Computed values

At the DFT (LDA) level, Ba2AlSnP (P21/m) shows a theoretical band-gap energy of 0.0 eV.
At the DFT (r2SCAN) level, Zr₃Ru₂Pt (P4/mmm) (+1% biaxial strain in the (001) plane) shows a cell length a of 3.282 Å, a c-axis lattice parameter of 9.968 Å, a density of 10.38 g/cm^3, a mean distance to the closest neighbouring atom of 2.842 Å, a d_min(Pt–first shell) of 2.891 Å and a maximum first-shell Pt–neighbour separation r_max of 3.346 Å.
According to MACE-MPA-0 (machine-learned potential), Co₂PtNi₉ (P4/mmm) has a volume per atom of 11 Å3/atom.
At the DFT-PBEsol level, AgC₂N₃ (silver dicyanamide) (Pnma) (-2.4% biaxial strain in the (100) plane) shows a reciprocal of the direction-averaged inverse hole effective mass of 1.143 mₑ, a strain-induced change in total energy of 1.263 meV atom⁻¹ and a half-trace of the in-plane stress tensor (compression negative) of -0.339 GPa.
At the hybrid DFT (HSE06) level, K₃AlP₂ (C2/c) shows a ΔHf of -0.4 eV atom⁻¹.
At the DFT-PBEsol level, TaTi2Mo13 (P4/mmm) shows an elastic constant C44 of 81.37 GPa, an isotropic Poisson ratio (VRH) of 0.324, a polycrystalline longitudinal sound velocity of 6.150 km s⁻¹, a speed of sound (shear waves, polycrystal) of 3.137 km s⁻¹ and a Debye temperature (elastic) of 420.5 K.
At the MACE-MPA-0 (machine-learned potential) level, Cs3K2AgSb2 (R-3m) (-3.6% biaxial strain in the (10-10) plane) shows a volume per atom of 40 Å3/atom.
At the DFT-PBEsol level, Ti₃MnS₆ (R3̄) shows a net spin moment of 0.3 μB per atom.
At the SevenNet-0 (machine-learned potential) level, HfGeO₄ (hafnium germanate) (I4̄m2) (remark: without LO-TO splitting) shows a highest-frequency Γ mode without LO–TO splitting of 698 cm⁻¹.
At the PET-OMat-S (machine-learned potential) level, Ru₇Co₃ (P6̄m2) shows a Voigt–Reuss–Hill shear modulus of 148.9 GPa, a VRH-averaged elastic modulus E of 371.9 GPa, an elastic constant C11 of 456.4 GPa, an elastic constant C12 of 140.3 GPa, an elastic constant C13 of 135.7 GPa and an elastic constant C33 of 483.8 GPa.
At the PET-OMat-S (machine-learned potential) level, Ca2CuAgMnO2S2 (I-4m2) shows a lowest zone-center optical phonon frequency (negative if imaginary) of -83.11 cm⁻¹.
According to DFT (r2SCAN), Zn₈Sn (I4/mmm) (remark: doubtful: the cell is unstable against strain in DFT) has an elastic constant C11 of 71.14 GPa, an elastic constant C12 of 121.4 GPa, an elastic constant C13 of 44.25 GPa, an elastic constant C33 of 137.4 GPa and an elastic constant C44 of -10.36 GPa.